LaScO3 with the perovskite structure, coherent (110) layer, biaxial misfit strain u_m = -2%, Pnma phase, pseudo-cubic axes ordered a ≤ b by PBEsol on r²SCAN+rVV10 geometries (remark: not checked against measurements) → ⟨Z*_aa⟩ of La 4.30 e, mean La BEC along b 4.30 e, mean Z*_cc(La) 3.98 e, ⟨Z*_aa⟩ of Sc 4.04 e, mean Sc BEC along b 4.04 e, mean Z*_cc(Sc) 4.10 e
one N atom replacing one O atom in amorphous In-Ga oxide (In:Ga atomic ratio 3:1), O site, pre-defect bonds 1.93/1.93 Å to Ga and 2.13 Å to In, E_F = E_C, vs. ½N2 and ½O2 by HISS (remark: a learned potential made the glass; not checked against measurements, and a related check on crystals missed; one site in one model) → defect formation energy E^f[X^q] for q = +1 5.36 eV, defect formation energy E^f[X^q] for q = -1 3.75 eV
anatase TiO2 with 1 Ti replaced by Zr in a supercell of 8 formula units, (001) film at -2% biaxial strain, space group P1, the ideal anatase cell's axes a ≤ b by r²SCAN+rVV10 (remark: this method missed its lab check; r2SCAN+rVV10 missed a lab check of how strain shifts anatase's soft mode) → soft TO mode frequency for E ∥ a 263 cm^-1, soft-mode frequency along the b axis 263 cm^-1, soft phonon frequency for polarization along c 297 cm^-1, fraction of the a-axis ionic permittivity due to the soft mode 0.38, relative contribution of the soft mode to the lattice dielectric constant along b 0.12, proportion of the ionic dielectric response along c arising from the soft phonon 0.43
zinc oxide (ZnO), S-H pair (S_{O}–H_{i}), charge +1, atom: S with 4 Zn at 2.22 to 2.31 Å, part of the defect by HSE06 ΔSCF on r²SCAN geometries (remark: such values missed their lab check, which had only other elements) → ΔE_B(S 2p) relative to S_O (q = 0) 0.73 eV
a Si vacancy near the interface of SiO2 on Si(001) under 1.5% biaxial compression, 7.7 Å into the Si from interface 1, at a site bonded to 4 Si by r²SCAN (remark: one site in one model; the same calculation in HSE06 missed its lab check) → effective Hubbard correlation energy U of the defect at charge +1 0.24 eV, effective Hubbard correlation energy U of the defect at charge 0 0.56 eV, effective Hubbard correlation energy U of the defect at charge -1 0.27 eV, effective Hubbard correlation energy U of the defect at charge -2 0.61 eV
clean (100) surface of TiC, etch step NF3(g) → F (on 1 Ti) + NF2 (on 1 Ti) (NF3 breaking its N-F bond), 1.21 nm² slab cell by r²SCAN+rVV10 (remark: a structure isn't fully relaxed) → transition-state Bader charge of the reacting Ti atom 1.84 e, transition-state Bader charge of the reacting C atom -1.71 e, transition-state Bader charge of the reacting N atom 0.80 e, transition-state Bader charge of the reacting F atom -0.44 e
Al2O3/SiO2 on Si(001), mean line of the regular O atoms inside the amorphous Al2O3 in a stack by HSE06 ΔSCF (remark: one small model of the interface; includes this model's interface dipole) → ΔBE(O 1s) vs. the interior mean of the a-SiO2 on the channel's top surface -0.63 eV
wurtzite GaN with 16.7% Sc on the cation sublattice, cell relaxed to zero stress, single Ga40Sc8N48 SQS, all units switched together via the layered hexagonal phase by HSE06 on r²SCAN+rVV10 geometries → calculated electronic band gap (at the transition state) 2.77 eV
glassy Si2N2O, reaction Si-N + NH3 → Si-NH2 + H-N of one molecule with one Si-N bond, one reaction site chosen for its low-lying saddle point, scissile bond 1.76 Å, target Si with a first shell of 2 O and 2 N, leaving N shared by 3 Si at 116° and 130° to the scissile bond by r²SCAN+rVV10 (remark: barely checked against measurements; a learned potential made the glass; probably about 0.2 eV too low, to judge by coupled cluster on molecules) → energy of the activated complex relative to the free gas and the bare glass 0.41 eV, reaction barrier measured from the molecule's most stable state beside the bond 0.57 eV
SiGe (F-43m) with In on 3.12% of the Ge sites (7.3×10²⁰ cm⁻³), ordered alloy, periodic array of neutral dopants, at the undoped r2SCAN lattice, no spin-orbit coupling by HSE06 on r²SCAN geometries (remark: not checked against measurements) → VBM position above E_F 0.276 eV, distance of the Fermi level below the bottom of the conduction band 1.240 eV
Ti on Al's site in a stack of amorphous Al2O3 between Mo(110) electrodes with 6.2 more O per nm², 2.3 Å from the electrode's outer plane at interface 1, at a site bonded to 5 O, 8.9×10¹³ per cm² by PBEsol (remark: one site in one model; includes another atom's leaving its site; includes a wider rearrangement of the stack; not checked against measurements) → formation energy at the electrode's Fermi level (against hcp Ti and fcc Al) -0.35 eV
amorphous SiO2 surface at a coverage of 4.1 OH per nm², C atom (in C9H24HfN3; bonded to 3 H and C; one of 3 alike) of the adsorbed product of the step O-H* + Hf(NEtMe)4 → O-Hf(NEtMe)3* + HNEtMe, adsorbed at a surface density of 0.69 × 10¹⁴ per cm² by PBEsol ΔSCF on r²SCAN+rVV10 geometries (remark: not checked against measurements; one small patch, and a learned potential made the glass; the surface is metastable, as it has a lower form; the product may have lower forms) → carbon 1s core-electron binding energy shift (ΔCEBE) from the C site with 3 H and one C as bonded neighbours in an isolated TEMAH molecule 0.11 eV
H at the Σ11 (113)[1-10] symmetric tilt grain boundary of fcc Cu, A = 0.85 nm² per solute by PBEsol (remark: only its sign in r2SCAN was checked against measurements) → change in ideal work of separation per segregant atom, Rice-Wang thermodynamic model, segregant at its most favourable site on either fracture surface (negative if embrittling) -0.58 eV
amorphous phase of In-Ga-Zn-O with 3:2:1 cation stoichiometry, O atom (bonded to 1 In, 2 Ga and 1 Zn; to 1 In and 2 Ga without the defect; 2.95 Å from the defect) at an O vacancy holding two H (charge 0; as two H on metals; the missing O was bonded to 2 In and 1 Zn; nearest metals In at 2.0 Å, Zn at 2.3 Å, In at 2.4 Å, Ga at 2.8 Å and Ga at 3.4 Å) by r²SCAN (remark: not checked against measurements; a learned potential made the glass; with the core hole its sign may differ) → initial-state O 1s core-level binding energy shift relative to the O average in the defect-free film 0.47 eV, change in the atom's initial-state O 1s binding energy on introducing the defect 0.01 eV
gas-phase reaction In(NMe2)(OH)2 → In(NMe2)(OH) + OH by a collision-limit estimate on CCSD(T)//PBE0-D3(BJ) (remark: not checked against measurements; the program warned about an electronic state) → upper limit of log10 k∞ (k∞ in s⁻¹) at 200 °C -20.8, upper limit of log10 k∞ (k∞ in s⁻¹) at 300 °C -14.0, upper limit of log10 k∞ (k∞ in s⁻¹) at 400 °C -9.2
monoclinic hafnium oxide in P21/c, #14, Cu at the Hf position (Cu_{Hf}), charge -2, spin 1/2, about C1 symmetry, nucleus: O with 4 Hf at 2.12 to 2.25 Å, 4.4 Å from the atom with the most spin by HSE06 → ¹⁷O A-tensor eigenvalue of smallest magnitude -1.45 MHz, intermediate-magnitude principal value of the ¹⁷O hyperfine tensor -1.47 MHz, ¹⁷O principal hyperfine coupling constant (largest in magnitude) -4.08 MHz, A_iso^core(¹⁷O) 0.60 MHz
reaction TiNI* + H* → TiN* + HI* on N/Ti-terminated TiN(100) by r²SCAN+rVV10//rev-vdW-DF2 (remark: the same calculation in rev-vdW-DF2 missed its lab check; no saddle, and the path may rise further; the top lies below the separated reactants or products) → barrier along the proposed path, relative to the separately adsorbed reactants 2.42 eV
tetragonal Hf0.5Zr0.5O2 in P42/nmc with Gd at 3.12% and Ga at 3.12% of the cation sites and O vacancies at 1.56% of the O sites for charge neutrality, unstressed, disorder represented by a single Hf15Zr15GdGaO63 quasirandom cell by HSE06 (remark: not checked against measurements; the tetragonal cell is distorted, and is tetragonal only on average) → one third of the trace of the optical dielectric tensor 4.51
Co cluster with 2 atoms on Ag(111), minimum-energy configuration found, non-reacted with the surface by RPBE (remark: the same calculation in r2SCAN+rVV10 missed its lab check) → per-atom dissociation energy of the supported cluster into isolated adatoms 0.35 eV, detachment energy of one atom to an isolated adatom 0.69 eV, formation energy per atom with respect to bulk metal 2.13 eV, average energy per atom needed to remove all atoms of the cluster from the surface to vacuum as free atoms 2.22 eV
polar o-Hf0.5Zr0.5O2 with 6.25% of the cations replaced by La and 1.56% of the O sites left vacant as compensation, (001) film, +1% biaxial strain, one Hf15Zr15La2O63 SQS, lowest-barrier unconstrained switching path found, 32 f.u. by r²SCAN+rVV10 (remark: not checked against measurements) → polarization reversal barrier 23.9 meV per formula unit
clean (110) surface of NiAl, C atom (bonded to 3 H and Si; one of 3 alike) of intact adsorbed SiMe3F, adsorbed at a surface density of 1.08 × 10¹⁴ per cm² by RPBE ΔSCF on r²SCAN+rVV10 geometries (remark: not checked against measurements; the hole is probably overscreened in this small cell) → core-level C 1s binding-energy shift (relative to C bonded to 3 H and Si in gaseous SiMe3F, after adding the adsorbate-free surface's work function) -0.52 eV
tetragonal Al1 Hf2 in I4/mcm, #140, relaxed using the r2SCAN functional by LAK + Boltzmann transport with a constant relaxation time (remark: the same calculation in r2SCAN missed its lab check on Hall coefficients for a constant mean free path; so anisotropic that a polycrystal's value can lie far from the mean) → low-field ordinary Hall constant at 295 K for a field applied along the a direction (positive if hole-like) 1.25 ×10⁻¹⁰ m³/C, normal Hall coefficient at 295 K in a weak magnetic field parallel to c (negative for n-type conduction) 7.01 ×10⁻¹⁰ m³/C, orientation-averaged normal Hall coefficient at 295 K (low field, negative for n-type conduction) 3.17 ×10⁻¹⁰ m³/C
the gas-phase reaction Ir(EtCp)(cod) + H2O → Ir(OH)(cod) + EtCpH, cod: 1,5-cyclooctadiene by r²SCAN-D4//PBE0-D3(BJ) (remark: not checked against measurements) → enthalpy of reaction at 298 K 188.9 kJ mol⁻¹
near-interface V_O for SiO2 on the polar c-plane faces of 4H-SiC, depth 5.0 Å from interface 1 into amorphous SiO2, 4H-SiC Si face (0001), site bonded to 2 Si by TASK (remark: one site in one model; the same calculation in HSE06 missed its lab check) → effective Hubbard correlation energy U of the defect at charge +1 -0.45 eV
SiHBr3/C49-TiSi2(021) (Si-terminated, a < c < b) by detailed balance with unit sticking on optB88-vdW//rev-vdW-DF2 (remark: the same calculation in rev-vdW-DF2 missed its lab check on binding energies) → log10 of the thermal desorption rate constant k_des in s⁻¹ at 200 °C 11.7, log10 of the thermal desorption rate constant k_des in s⁻¹ at 300 °C 12.5, log10 of the thermal desorption rate constant k_des in s⁻¹ at 400 °C 13.0
Cu2O(100) with 5.6 bridging OH per nm² (a model of copper's native oxide), tetrakis(dimethylamido)hafnium adsorbed on a full inhibitor layer of butylphosphonic acid (bound by BuPO3H2 + OH* → PC4H10O3* + H2O; 5.6 per nm²), 1.43 nm² cell, gas at 10 Pa by transition-state theory on optB88-vdW//r²SCAN+rVV10 (remark: not checked against measurements; with estimated vibrations) → common logarithm of the fraction of sites occupied by the intact molecule at equilibrium at 250 °C, disregarding reactions -8.8
cubic aluminum (Al) in Fm-3m, #225, pulled along [100] under a steady isostatic pressure of 8 GPa, otherwise free to deform, stress and strain zeroed after pressurization by r²SCAN → deformation enthalpy at 15% elongation 116.1 meV atom⁻¹
non-crystalline InGaZnO4, Ga atom (bonded to 4 O; 3.61 Å from the defect) at an O vacancy (charge 0; the missing O was bonded to 1 In, 1 Ga and 1 Zn; nearest metals In at 1.6 Å, Ga at 1.7 Å, Zn at 2.2 Å, Zn at 3.0 Å and Ga at 3.6 Å) by LAK on r²SCAN geometries (remark: such values missed their lab check; a learned potential made the glass) → quadrupole interaction constant C_Q of the ⁷¹Ga nucleus -13.6 MHz
the reaction C2H5* → CH3CH* + H* on Si-terminated Mo3Si(110) by rev-vdW-DF2 → d(C–H) at the transition state for the bond being cleaved 1.78 Å, ν_imag of the transition state (magnitude, slab frozen) 826 cm^-1, net Bader charge on the adsorbate in the activated complex -0.96 e, ZPE correction to the forward barrier -0.16 eV
the gas-phase reaction Hf(CH3O)(MeCp)2(CH3) + Si(NH2)4 → Hf(NHSi(NH2)3)(MeCp)2(CH3) + CH3OH, second reactant: a molecular model of an amino group; surface modeled: silicon nitride by PBE0-D3(BJ)//ωB97X-D3(BJ) (remark: not checked against measurements) → ΔH_rxn at 298 K 52.2 kJ mol⁻¹
cyclo-[C(C(C)(CH3))CHCHC(C)CHCH] on Ru(10-11) by r²SCAN+rVV10//rev-vdW-DF2 (remark: the same calculation in rev-vdW-DF2 missed its lab check) → formation energy (reference species: CH4(g), H2(g)) 8.85 eV
Mo in Im-3m, free-standing 0.63 nm thick (100) film, 4 atomic layers, with 10.1 Cl atoms/nm² adsorbed in an ordered layer on the top face, 300 K, current along [011] by r²SCAN (remark: not checked against measurements; the adsorbed atoms are so close that they probably repel and overlap) → ballistic conductance per unit width 5.35 G₀/nm, ballistic conductance per unit area 0.657 ×10¹⁵ S/m², ballistic G/A as a fraction of the bulk value 0.571, CRTA conductivity divided by the bulk value at identical τ 0.343